a mean-field microkinetic model on optB88-vdW//rev-vdW-DF2 (worse than guessing on published processes) run on Ir-on-Ir(111) thermal ALD with a CpIr(CH2=CHCH=CH2) half-cycle followed by the H2O2 half-cycle, doses: 10 Pa for 2 s then 100 Pa for 10 s, with 5 s purges (remark: this model missed its lab check; the model has no sink for the precursor's carbon, so any that stays limits growth; no growth of Ir, with solid C favoured; that may be false, as this functional puts deposition too far uphill) finished: net number of Ir atoms deposited per unit area per cycle at 100 °C = 0.00 atoms/nm², net number of Ir atoms deposited per unit area per cycle at 200 °C = 0.00 atoms/nm²
a mean-field microkinetic model on RPBE//rev-vdW-DF2 (worse than guessing on published processes) run on IrCl(CO)3–purge–SiH4–purge–H2–purge sequence for thermal ALD of IrSi on the Si-terminated IrSi(011) substrate (lattice constants b < a < c), doses: 10 Pa for 2 s then 100 Pa for 10 s then 100 Pa for 10 s, with 5 s purges (remark: this model missed its lab check; growth from the precursor alone may be false; the model has no sink for the precursor's carbon, so any that stays limits growth; some by-products' volatility is assumed; no growth of IrSi; that may be false, as this functional puts deposition too far uphill; not yet steady) finished: net number of Ir atoms deposited per unit area per cycle at 100 °C = 0.00 atoms/nm², net number of Si atoms deposited per unit area per cycle at 100 °C = 0.014 atoms/nm²